Within r²SCAN+U, Np2AmO6 (neptunium americium oxide) (P-3m1) is found to have a number of 5f electrons per americium atom in filled states of 6.0, an occupied Am 5f band centre relative to E_F of -1.36 eV, a number of 2p electrons per oxygen atom in filled states of 4.7 and an occupied O 2p band centre relative to E_F of -3.52 eV. KAgHg2Cl8 (potassium silver mercury chloride) (P-1) was studied in r²SCAN+rVV10, where its number of 3p electrons per chlorine atom in filled states equals 5.5 and its chlorine 3p band centre (filled states only, valence band top at zero) equals -1.43 eV. Within r²SCAN, Ba2InSbO6 (Fm-3m) is found to have a number of 5p electrons per barium atom in filled states of 5.9, a barium 5p band centre (filled states only, valence band top at zero) of -10.31 eV, a number of 5s electrons per indium atom in filled states of 0.5, an indium 5s band centre (filled states only, valence band top at zero) of -5.65 eV, a number of 5p electrons per indium atom in filled states of 0.8 and an indium 5p band centre (filled states only, valence band top at zero) of -3.71 eV. Within r²SCAN, intermetallic BaAu6Sn2 (P4/mmm) is found to have a number of 5p electrons per barium atom in filled states of 6.0, an occupied Ba 5p band centre relative to E_F of -13.88 eV, a number of 5d electrons per gold atom in filled states of 9.7, an occupied Au 5d band centre relative to E_F of -4.44 eV, a number of 5s electrons per tin atom in filled states of 1.6 and an occupied Sn 5s band centre relative to E_F of -7.85 eV. Within r²SCAN, Y2Sc2Sn2N (yttrium scandium tin nitride) (I4/mmm) is found to have a number of 4d electrons per yttrium atom in filled states of 1.9, an occupied Y 4d band centre relative to E_F of -2.40 eV, a number of 3d electrons per scandium atom in filled states of 1.7, an occupied Sc 3d band centre relative to E_F of -2.63 eV, a number of 5s electrons per tin atom in filled states of 1.4 and an occupied Sn 5s band centre relative to E_F of -7.83 eV. intermetallic YPt5Sn2 (Immm) was studied in r²SCAN, where its number of 5p electrons per tin atom in filled states equals 2.5 and its occupied Sn 5p band centre relative to E_F equals -4.18 eV. Within r²SCAN+U, ErCu3O2(SeO3)2Cl francisite is found to have a number of 3p electrons per chlorine atom in filled states of 5.7, a chlorine 3p band centre (filled states only, valence band top at zero) of -1.09 eV, a number of 2p electrons per oxygen atom in filled states of 4.9 and an oxygen 2p band centre (filled states only, valence band top at zero) of -3.76 eV. Within r²SCAN, Ce2SnH2 (I4/mmm) is found to have a number of 5d electrons per cerium atom in filled states of 2.1, an occupied Ce 5d band centre relative to E_F of -2.68 eV, a number of 4f electrons per cerium atom in filled states of 1.2, an occupied Ce 4f band centre relative to E_F of -0.48 eV, a number of 5s electrons per tin atom in filled states of 1.4 and an occupied Sn 5s band centre relative to E_F of -6.98 eV. Within r²SCAN, Hf4ZrC5 (hafnium zirconium carbide) (I4/m) is found to have a number of 5d electrons per hafnium atom in filled states of 2.8, a number of 4d electrons per zirconium atom in filled states of 2.7, a number of 2p electrons per carbon atom in filled states of 3.3 and an occupied C 2p band centre relative to E_F of -2.78 eV. Within r²SCAN, Pa2F9 (I-43m) is found to have a number of 6d electrons per protactinium atom in filled states of 1.2, an occupied Pa 6d band centre relative to E_F of -7.34 eV, a number of 5f electrons per protactinium atom in filled states of 1.4, an occupied Pa 5f band centre relative to E_F of -4.12 eV, a number of 2p electrons per fluorine atom in filled states of 5.4 and an occupied F 2p band centre relative to E_F of -6.02 eV. Within r²SCAN, lead tellurite (PbTeO3) (P4_1) is found to have a number of 5p electrons per tellurium atom in filled states of 2.0, a tellurium 5p band centre (filled states only, valence band top at zero) of -3.94 eV, a number of 2p electrons per oxygen atom in filled states of 5.0 and an oxygen 2p band centre (filled states only, valence band top at zero) of -2.40 eV. BaY(BO3)2 (C2/c) was studied in r²SCAN, where its number of 2p electrons per oxygen atom in filled states equals 4.9 and its occupied O 2p band centre relative to E_F equals -2.44 eV. CsReH2Br8 (C2/m) was studied in r²SCAN+rVV10, where its number of 5p electrons per cesium atom in filled states equals 6.0, its occupied Cs 5p band centre relative to E_F equals -7.38 eV, its number of 5d electrons per rhenium atom in filled states equals 5.1, its occupied Re 5d band centre relative to E_F equals -3.35 eV, its number of 1s electrons per hydrogen atom in filled states equals 0.6 and its occupied H 1s band centre relative to E_F equals -5.73 eV. Within r²SCAN, Bi2PdAuO6 (bismuth palladium gold oxide) (P2_1/c) is found to have a number of 5d electrons per gold atom in filled states of 8.9, a gold 5d band centre (filled states only, valence band top at zero) of -4.61 eV, a number of 2p electrons per oxygen atom in filled states of 4.9 and an oxygen 2p band centre (filled states only, valence band top at zero) of -3.78 eV. C6H8Cl2O4Pb2 (P2_1/c) was studied in r²SCAN+rVV10, where its number of 6s electrons per lead atom in filled states equals 2.0, its lead 6s band centre (filled states only, valence band top at zero) equals -5.44 eV, its number of 6p electrons per lead atom in filled states equals 0.9, its lead 6p band centre (filled states only, valence band top at zero) equals -2.96 eV, its number of 1s electrons per hydrogen atom in filled states equals 0.7 and its hydrogen 1s band centre (filled states only, valence band top at zero) equals -4.72 eV. LaBiS (lanthanum bismuth sulfide) (I4/mmm) was studied in r²SCAN+rVV10, where its number of 5d electrons per lanthanum atom in filled states equals 1.8, its number of 4f electrons per lanthanum atom in filled states equals 0.2, its occupied La 4f band centre relative to E_F equals -2.10 eV, its number of 6s electrons per bismuth atom in filled states equals 1.7, its occupied Bi 6s band centre relative to E_F equals -10.78 eV and its number of 6p electrons per bismuth atom in filled states equals 3.3. Y2PdTe3 (yttrium palladium telluride) (Pnma) was studied in r²SCAN+rVV10, where its number of 4d electrons per yttrium atom in filled states equals 1.9, its number of 4d electrons per palladium atom in filled states equals 9.4, its palladium 4d band centre (filled states only, valence band top at zero) equals -3.07 eV, its number of 5s electrons per tellurium atom in filled states equals 1.7, its tellurium 5s band centre (filled states only, valence band top at zero) equals -11.74 eV and its number of 5p electrons per tellurium atom in filled states equals 4.5. Within r²SCAN, intermetallic Mg6NiSn (P4_2cm) is found to have a number of 3d electrons per nickel atom in filled states of 9.2, an occupied Ni 3d band centre relative to E_F of -1.86 eV, a number of 5s electrons per tin atom in filled states of 1.7, an occupied Sn 5s band centre relative to E_F of -8.05 eV, a number of 5p electrons per tin atom in filled states of 4.3 and an occupied Sn 5p band centre relative to E_F of -3.09 eV. Within r²SCAN+rVV10, InSb3S6 (P2_1/m) is found to have a number of 3p electrons per sulfur atom in filled states of 4.6 and a sulfur 3p band centre (filled states only, valence band top at zero) of -2.68 eV. intermetallic Ga3Al2 (Fdd2) was studied in r²SCAN, where its number of 4s electrons per gallium atom in filled states equals 1.2, its occupied Ga 4s band centre relative to E_F equals -5.70 eV, its number of 4p electrons per gallium atom in filled states equals 2.0, its occupied Ga 4p band centre relative to E_F equals -4.03 eV, its number of 3p electrons per aluminum atom in filled states equals 1.9 and its occupied Al 3p band centre relative to E_F equals -4.57 eV. intermetallic SrLaIn4 (Imm2) was studied in r²SCAN, where its number of 5p electrons per indium atom in filled states equals 2.2 and its occupied In 5p band centre relative to E_F equals -2.49 eV. Within r²SCAN, AuIn2 (C2/m) is found to have a number of 5d electrons per gold atom in filled states of 9.6, an occupied Au 5d band centre relative to E_F of -5.15 eV, a number of 5s electrons per indium atom in filled states of 1.3, an occupied In 5s band centre relative to E_F of -5.14 eV, a number of 5p electrons per indium atom in filled states of 1.9 and an occupied In 5p band centre relative to E_F of -3.60 eV. chromium(II) chloride (CrCl2) (Pnnm) was studied in r²SCAN+U, where its number of 3d electrons per chromium atom in filled states equals 4.6, its chromium 3d band centre (filled states only, valence band top at zero) equals -1.66 eV, its number of 3p electrons per chlorine atom in filled states equals 5.5 and its chlorine 3p band centre (filled states only, valence band top at zero) equals -3.67 eV. Within r²SCAN, Li8PuS6 (R-3) is found to have a number of 6d electrons per plutonium atom in filled states of 2.5, a number of 5f electrons per plutonium atom in filled states of 5.0, a plutonium 5f band centre (filled states only, valence band top at zero) of -1.26 eV, a number of 3p electrons per sulfur atom in filled states of 5.1 and a sulfur 3p band centre (filled states only, valence band top at zero) of -1.80 eV. intermetallic Ti6ZnGa2 (C2/m) was studied in r²SCAN, where its number of 3d electrons per titanium atom in filled states equals 2.9, its occupied Ti 3d band centre relative to E_F equals -1.27 eV, its number of 3d electrons per zinc atom in filled states equals 9.9, its occupied Zn 3d band centre relative to E_F equals -7.44 eV, its number of 4s electrons per gallium atom in filled states equals 1.2 and its occupied Ga 4s band centre relative to E_F equals -6.62 eV. Zn2AuTe3 (zinc gold telluride) (Cc) was studied in r²SCAN+rVV10, where its number of 3d electrons per zinc atom in filled states equals 10, its occupied Zn 3d band centre relative to E_F equals -7.02 eV, its number of 5d electrons per gold atom in filled states equals 9.7, its occupied Au 5d band centre relative to E_F equals -3.95 eV, its number of 5s electrons per tellurium atom in filled states equals 1.9 and its occupied Te 5s band centre relative to E_F equals -11.36 eV. Within r²SCAN, Hf4SnC2Bi (P-6m2) is found to have a number of 5d electrons per hafnium atom in filled states of 3.0, a number of 5s electrons per tin atom in filled states of 1.4, an occupied Sn 5s band centre relative to E_F of -7.79 eV, a number of 5p electrons per tin atom in filled states of 2.8, an occupied Sn 5p band centre relative to E_F of -3.23 eV and a number of 2p electrons per carbon atom in filled states of 3.3. Ba4RhO2 (Cmcm) was studied in r²SCAN+rVV10, where its number of 5p electrons per barium atom in filled states equals 5.9, its occupied Ba 5p band centre relative to E_F equals -14.01 eV, its number of 4d electrons per rhodium atom in filled states equals 9.0, its occupied Rh 4d band centre relative to E_F equals -1.98 eV, its number of 2p electrons per oxygen atom in filled states equals 5.3 and its occupied O 2p band centre relative to E_F equals -3.81 eV. intermetallic NbV3Mn4 (Pmmm) was studied in r²SCAN, where its number of 4d electrons per niobium atom in filled states equals 4.4, its occupied Nb 4d band centre relative to E_F equals -2.58 eV, its number of 3d electrons per vanadium atom in filled states equals 3.9, its occupied V 3d band centre relative to E_F equals -1.91 eV, its number of 3d electrons per manganese atom in filled states equals 5.8 and its occupied Mn 3d band centre relative to E_F equals -2.41 eV. Within r²SCAN+rVV10, Cs4BrCl3 (Cmmm) is found to have a number of 5p electrons per cesium atom in filled states of 6.0, a cesium 5p band centre (filled states only, valence band top at zero) of -6.06 eV, a number of 4p electrons per bromine atom in filled states of 5.8, a bromine 4p band centre (filled states only, valence band top at zero) of -0.14 eV, a number of 3p electrons per chlorine atom in filled states of 5.8 and a chlorine 3p band centre (filled states only, valence band top at zero) of -0.49 eV. RbLiAcCl5 (rubidium lithium actinium chloride) (C2/c) was studied in r²SCAN+rVV10, where its number of 4p electrons per rubidium atom in filled states equals 6.0, its rubidium 4p band centre (filled states only, valence band top at zero) equals -8.07 eV, its number of 6d electrons per actinium atom in filled states equals 1.5, its number of 5f electrons per actinium atom in filled states equals 0.5, its actinium 5f band centre (filled states only, valence band top at zero) equals -0.77 eV and its number of 3p electrons per chlorine atom in filled states equals 5.5. Within r²SCAN, TaNb2Mo (P4/mmm) is found to have a number of 5d electrons per tantalum atom in filled states of 3.9, an occupied Ta 5d band centre relative to E_F of -1.70 eV, a number of 4d electrons per niobium atom in filled states of 4.2, an occupied Nb 4d band centre relative to E_F of -1.86 eV, a number of 4d electrons per molybdenum atom in filled states of 5.3 and an occupied Mo 4d band centre relative to E_F of -1.88 eV.